Computed values

r2SCAN meta-GGA gives Al₃ZnCu₄La₂ (P4̄m2) a reflectance at a wavelength of 450 nm of 53 %, a reflectance at a wavelength of 550 nm of 51 %, a reflectance at a wavelength of 633 nm of 59 % and a reflectance at a wavelength of 650 nm of 62 %.

r2SCAN meta-GGA gives AlGa₂V₆ (P1̄) a formation enthalpy of -0.2 eV atom⁻¹.

r2SCAN meta-GGA predicts that Al₃Cu₄MgLa₂ (P4̄m2) has an average net Bader charge per La atom of 1.44 e, an average net Bader charge per Mg atom of 1.44 e, an average net Bader charge per Cu atom of -1.66 e and an average net Bader charge per Al atom of 0.77 e.

r²SCAN+rVV10 gives Zr₆CI₁₄ (Cmce) a dNN(Zr–C) of 2.28 Å and a dNN(Zr–I) of 2.85 Å.

r2SCAN meta-GGA gives Pd₄LaSe₂ (P4₂/mnm) an average Bader volume of La of 21.2 Å^3, an average Bader volume of Pd of 17.0 Å^3 and an average Bader volume of Se of 19.4 Å^3.

r2SCAN meta-GGA gives Sn₂Ni₃Mg (P6/mmm) a modulus of the nickel nuclear quadrupole coupling e²Qq/h of 14.5 MHz, a highest NQR transition frequency for Ni of 7.34 MHz, a main component Vzz of the EFG tensor at Sn of -21.9 ×10²¹ V/m² and a η of the EFG at Sn of 0.00.

r²SCAN+U predicts that InCoTeO₆ (P312) has an electron effective mass mn* (density of states) of 0.33 mₑ, an effective density of states in the conduction band at 300 K of 4.9e+18 cm⁻³, an energy of the next conduction band above the lowest one of 0.93 eV, a hole mass of 3.2 mₑ, a hole DOS effective mass of 5.3 mₑ and a NV (300 K) of 3.1e+20 cm⁻³.

r2SCAN meta-GGA predicts that BiTiZr₂ (P4/mmm) has an average Bader volume of Zr of 20.6 Å^3, an average Bader volume of Ti of 17.5 Å^3 and an average Bader volume of Bi of 30.4 Å^3.